Computed values

Calculations on a Ti<sub>2</sub>CCl<sub>2</sub> contact to ML InSe with r²SCAN+rVV10 with HSE06 band edges (remark: this method failed a lab check: a barrier's change between two contacts, against spectra) yield an electron barrier of 0.856 eV and a hole barrier of 1.556 eV.
Calculations on BeF<sub>2</sub>(10-11) with a CsCl(110) overlayer with r²SCAN+rVV10 yield a work of separation of 0.43 J/m², a shortest distance across of 2.01 Å and an interface dipole of -1.15 eV.
Calculations on the interface of KTa<sub>x</sub>Nb<sub>1−x</sub>O<sub>3</sub> (x = 0.5) with AgTaO<sub>3</sub>, (001) orientation, at the in-plane lattice constant of SrTiO<sub>3</sub> with a dielectric-dependent hybrid + spin-orbit coupling (remark: this method failed a lab check: barrier for electrons) yield an electron barrier from the first layer into the second of 0.570 eV.
Calculations on Pnma LaLuO3(100) on Pm-3m FeCo(110) with r²SCAN+rVV10 (remark: this method missed its lab check) yield an electronic permittivity of the film along the normal of 4.44.
Calculations on interfacial arsenic impurity on silicon lattice sites, epitaxial CoSi<sub>2</sub>(111) on Si(111), type A (at a coverage of 1.95 × 10¹⁴ atoms cm⁻²) with HSE (remark: an idealized interface; the same calculation in r2SCAN failed its lab check) yield a shift of the electron barrier (doped less clean) of -0.14 eV.
With r²SCAN, we obtain for an YC<sub>2</sub>/AlGaN<sub>2</sub>(000-1) stack an interface energy of 1.15 J/m².
With r²SCAN+rVV10, we obtain for YOF(0001) with a CoAl(111) overlayer (remark: this method failed a lab check: work of separation) a work of separation of 1.12 J/m².
With r²SCAN+rVV10, we obtain for InAs(110) with a cubic CdSe(110) overlayer, fit 2 a work of separation of 0.47 J/m², a shortest distance across of 2.45 Å and an interface dipole of 0.14 eV.
Calculations on Fe_Ga or Fe_In at the In<sub>0.25</sub>Ga<sub>0.75</sub>N/GaN(0001) interface (at a coverage of 2.85 × 10¹⁴ atoms cm⁻²) with r²SCAN (remark: a nearly equal site gives another shift) yield an energy relative to the main interface site (in place of Ga, in the interior of GaN) of 0.07 eV, an energy relative to the main interface site (in place of Ga, in the fifth atomic layer of GaN) of 0.07 eV, an energy relative to the main interface site (in place of Ga, in the third atomic layer of GaN) of 0.06 eV, an energy relative to the main interface site (in place of Ga, in the first atomic layer of GaN) of 0.05 eV, an energy relative to the main interface site (in place of In, in the second atomic layer of In0.25Ga0.75N) of 0.06 eV and an energy relative to the main interface site (in place of Ga, in the second atomic layer of In0.25Ga0.75N) of 0.00 eV.
Calculations on amorphous Mg0.7Ga0.3O1.15 on 3C-SiC with dielectric-dependent PBE0 (remark: a learned potential made the glass; this method failed its lab check) yield a calculated insulator gap of 5.344 eV.
With r²SCAN+rVV10, we obtain for P-3m1 TiS2(0001) on C2/m ZnV2O6(10-1) a work of separation of 0.32 J/m², a shortest distance across of 2.97 Å and an interface dipole of -0.23 eV.
Calculations on SrIn<sub>2</sub>P<sub>2</sub>(0001) with a WS<sub>2</sub>(0001) overlayer with r²SCAN+rVV10 yield a work of separation of 0.48 J/m², a shortest distance across of 2.82 Å and an interface dipole of 0.39 eV.
With r²SCAN+rVV10, we obtain for F-43m GaN(111)B on F-43m BP(111)A, fit 4 (remark: not checked against measurements) a valence offset (film less substrate) of -1.82 eV and a conduction offset (film less substrate) of -1.05 eV.
Calculations on amorphous Ga0.9Ta0.1O1.6 on GaN with dielectric-dependent PBE0 (remark: a learned potential made the glass) yield a calculated insulator gap of 4.999 eV.
With r²SCAN+rVV10, we obtain for rhombohedral BaTiO<sub>3</sub>(11-20) with a WSi<sub>2</sub>(110) overlayer (remark: this method failed a lab check: work of separation) a work of separation of 1.53 J/m².
With r²SCAN+rVV10, we obtain for BaSiN<sub>2</sub>(010) with a PtSn<sub>2</sub>(110) overlayer (remark: this method failed a lab check: work of separation) a work of separation of 0.70 J/m².
With r²SCAN+rVV10 with HSE06 band edges, we obtain for a SnO(001)/MgS(100) heterostructure a valence offset (film less substrate) of 1.16 eV and a conduction offset (film less substrate) of -2.43 eV.
Calculations on a V/BeTe(001) stack with r²SCAN with HSE06 band edges (remark: this method failed a lab check: a barrier's change between two contacts on one III–V crystal; this method failed a lab check: a barrier's change between two nitrides or other such compounds on Si or Ge) yield an electron barrier of 2.11 eV and a hole barrier of 0.30 eV.
Calculations on I-42d MgGeAs2(110) on Fd-3m Ge(110) with r²SCAN+rVV10 with dielectric-dependent hybrid r²SCAN band edges (remark: not checked against measurements) yield a valence offset (film less substrate) of -0.94 eV and a conduction offset (film less substrate) of 0.13 eV.
Calculations on a GaN channel with an amorphous BaMgO<sub>2</sub> dielectric with r²SCAN with hybrid band edges (remark: a learned potential made the glass) yield a hole barrier of 0.195 eV.
Calculations on largely disordered NiZr on amorphous HfSiO4 with r²SCAN with HSE06 band edges (remark: a learned potential made the glass; doubtful) yield a hole barrier of 4.915 eV.
Calculations on ZrTe<sub>2</sub>(0001) on SrCO<sub>3</sub>(001) with r²SCAN+rVV10 with HSE06 band edges (remark: this method failed a lab check: a barrier's change between two metals on one substrate) yield an electron barrier of 5.15 eV and a hole barrier of 1.25 eV.
With r²SCAN+rVV10, we obtain for FeGa<sub>3</sub>(111) with a Ti<sub>2</sub>AlC(0001) overlayer a shortest distance across of 2.45 Å and an interface dipole of 0.53 eV.
Calculations on the wurtzite-structured BeO(10−10)–Al<sub>3</sub>Sc(111) interface with r²SCAN+rVV10 (remark: this method failed a lab check: a work of adhesion's change between two substrates) yield a work of separation of 0.51 J/m², a work of adhesion (at most twice the metal's surface energy) of 0.51 J/m² and a contact angle of 131 degrees.